Calculated properties

CaPtP (space group No. 187)
functional: r²SCAN
absorptive part of the interband relative permittivity at 0.5 eV: 0.00
absorptive part of the interband relative permittivity at 0.75 eV: 0.01
absorptive part of the interband relative permittivity at 1 eV: 1.7
absorptive part of the interband relative permittivity at 1.25 eV: 22
absorptive part of the interband relative permittivity at 1.5 eV: 24
absorptive part of the interband relative permittivity at 2 eV: 6.0

Ti<sub>4</sub>AlC<sub>3</sub> (space group No. 194)
functional: r²SCAN
absorptive part of the interband relative permittivity at 0.5 eV: 41
absorptive part of the interband relative permittivity at 0.75 eV: 27
absorptive part of the interband relative permittivity at 1 eV: 21
absorptive part of the interband relative permittivity at 1.25 eV: 25
absorptive part of the interband relative permittivity at 1.5 eV: 21
absorptive part of the interband relative permittivity at 2 eV: 23

Y<sub>3</sub>AgAl<sub>3</sub>Si<sub>2</sub> (space group No. 189)
functional: r²SCAN
absorptive part of the interband relative permittivity at 0.5 eV: 40
absorptive part of the interband relative permittivity at 0.75 eV: 22
absorptive part of the interband relative permittivity at 1 eV: 27
absorptive part of the interband relative permittivity at 1.25 eV: 37
absorptive part of the interband relative permittivity at 1.5 eV: 31
absorptive part of the interband relative permittivity at 2 eV: 22

AgZn<sub>4</sub>Ga (space group No. 216)
functional: r²SCAN
absorptive part of the interband relative permittivity at 3 eV: 9.7
absorptive part of the interband relative permittivity at 5 eV: 2.6

Ba5LaIn6 (space group Immm)
functional: r²SCAN
absorptive part of the interband relative permittivity at 3 eV: 6.1
absorptive part of the interband relative permittivity at 5 eV: 4.2

Ca<sub>2</sub>Au<sub>3</sub>Sn<sub>2</sub> (space group No. 166)
functional: r²SCAN
absorptive part of the interband relative permittivity at 0.5 eV: 53
absorptive part of the interband relative permittivity at 0.75 eV: 43
absorptive part of the interband relative permittivity at 1 eV: 36
absorptive part of the interband relative permittivity at 1.25 eV: 27
absorptive part of the interband relative permittivity at 1.5 eV: 26
absorptive part of the interband relative permittivity at 2 eV: 22

Sc<sub>8</sub>CO<sub>4</sub>N<sub>3</sub> (space group No. 166)
functional: r²SCAN
absorptive part of the interband relative permittivity at 0.5 eV: 1.7
absorptive part of the interband relative permittivity at 0.75 eV: 0.64
absorptive part of the interband relative permittivity at 1 eV: 0.41
absorptive part of the interband relative permittivity at 1.25 eV: 0.86
absorptive part of the interband relative permittivity at 1.5 eV: 1.1
absorptive part of the interband relative permittivity at 2 eV: 0.77

CaMgPtGa<sub>2</sub> (space group No. 44)
functional: r²SCAN
absorptive part of the interband relative permittivity at 3 eV: 8.7
absorptive part of the interband relative permittivity at 5 eV: 5.2

U<sub>4</sub>C<sub>2</sub>N (space group No. 166)
functional: r²SCAN
absorptive part of the interband relative permittivity at 0.5 eV: 43
absorptive part of the interband relative permittivity at 0.75 eV: 39
absorptive part of the interband relative permittivity at 1 eV: 25
absorptive part of the interband relative permittivity at 1.25 eV: 20
absorptive part of the interband relative permittivity at 1.5 eV: 15
absorptive part of the interband relative permittivity at 2 eV: 17

Ti<sub>4</sub>Rh<sub>5</sub>Zn (space group No. 123)
functional: r²SCAN
absorptive part of the interband relative permittivity at 3 eV: 22
absorptive part of the interband relative permittivity at 5 eV: 12

ScTiZn<sub>6</sub> (space group No. 187)
functional: r²SCAN
absorptive part of the interband relative permittivity at 0.5 eV: 74
absorptive part of the interband relative permittivity at 0.75 eV: 66
absorptive part of the interband relative permittivity at 1 eV: 44
absorptive part of the interband relative permittivity at 1.25 eV: 29
absorptive part of the interband relative permittivity at 1.5 eV: 19
absorptive part of the interband relative permittivity at 2 eV: 17

Ca<sub>2</sub>Ir<sub>2</sub>GaSn<sub>3</sub> (space group No. 8)
functional: r²SCAN
absorptive part of the interband relative permittivity at 3 eV: 12
absorptive part of the interband relative permittivity at 5 eV: 7.7

SrRuIrAs<sub>2</sub> (space group No. 119)
functional: r²SCAN
absorptive part of the interband relative permittivity at 3 eV: 11
absorptive part of the interband relative permittivity at 5 eV: 7.5

La<sub>2</sub>Pt<sub>3</sub>ZnSi<sub>4</sub> (space group No. 115)
functional: r²SCAN
absorptive part of the interband relative permittivity at 0.5 eV: 54
absorptive part of the interband relative permittivity at 0.75 eV: 29
absorptive part of the interband relative permittivity at 1 eV: 21
absorptive part of the interband relative permittivity at 1.25 eV: 18
absorptive part of the interband relative permittivity at 1.5 eV: 15
absorptive part of the interband relative permittivity at 2 eV: 13

YMgPt<sub>4</sub>Al<sub>2</sub> (space group No. 166)
functional: r²SCAN
absorptive part of the interband relative permittivity at 3 eV: 7.3
absorptive part of the interband relative permittivity at 5 eV: 5.7

Sn (space group No. 191)
functional: r²SCAN
absorptive part of the interband relative permittivity at 3 eV: 5.6
absorptive part of the interband relative permittivity at 5 eV: 5.1